1. the reaction Ti(CH3)2Cp2* → Ti(cyclo[CCHCHCHCH])(CH3)2(Cp)* + H* on Si-terminated C54-TiSi2(111) precovered with 17.6 Ti per nm², 1.82 nm² cell: harmonic transition-state theory on r²SCAN+rVV10//rev-vdW-DF2 (remark: the same calculation in rev-vdW-DF2 missed its lab check on clean surfaces' barriers; may include the slab's own magnetism; the program warned about an electronic state; the barrier may be too low, as DFT didn't follow the whole path; may be too fast, as any rise to the separated fragments isn't counted) log10 of the reaction probability per collision from the gas (300 °C) 0.0
2. reaction Mo((CH3)3CN)2(N(CH3)2)2* → Mo((CH3)3CN)2(CH3NCH2)(N(CH3)2)* + H* on Mo(110) precovered with 9.1 O per nm², surface cell area 1.75 nm²: harmonic transition-state theory on r²SCAN+rVV10//rev-vdW-DF2 (remark: the same calculation in rev-vdW-DF2 missed its lab check on clean surfaces' barriers; the barrier may be too high, as the path starts above the reactants' lowest state; the layer rearranges into a higher form than its reference, and a lower one may exist; may be too fast, as any rise to the separated fragments isn't counted) log10 of the reaction probability per collision from the gas (300 °C, if the layer doesn't block it) 0.0